Simulation summary

ordered Cs$_{0.2}$Li$_{0.8}$Cl (space group P$\bar{4}$m2), gap: HSE06
functional: the Bethe-Salpeter equation (on r²SCAN's bands, from HSE06's gap)
first bright exciton energy (based on the HSE06 gap): 6.05 eV

Pt$_{2}$Te$_{3}$ (space group R$\bar{3}$m)
functional: r²SCAN, from the Fermi surface
⟨ħω_p⟩: 3.69 eV

Sr$_{2}$Fe$_{2}$O$_{5}$ (space group P4/mmm)
functional: r2SCAN
site magnetic moment (max.): 3.53 Bohr magnetons
spontaneous magnetization: 0.00 T
energy of the lowest non-ferromagnetic order relative to the ferromagnetic state: -363.4 meV per magnetic atom
measured: Sr2Fe2O5 (Pnma): ordered moment 4.5 μB (for Fe, 77 K)

NaAuTaTe$_{3}$ (space group P2$_{1}$/m)
functional: r2SCAN
total magnetic moment per atom: 0.00 μ_B/atom

SrNi$_{2}$B$_{2}$ (space group C2/c)
functional: r2SCAN
total magnetic moment per atom: 0.00 μ_B/atom

Ti$_{3}$Co$_{7}$B$_{2}$ (space group R$\bar{3}$m)
functional: PBE
enthalpy of formation: -0.39 eV atom⁻¹

NbFe$_{4}$Si$_{2}$ (space group P4$_{2}$/mnm)
functional: r2SCAN
enthalpy of formation: -0.25 eV atom⁻¹

Mn$_{4}$P$_{2}$Se (space group I$\bar{4}$m2)
functional: r²SCAN+rVV10
V/N: 19.9 A^3/atom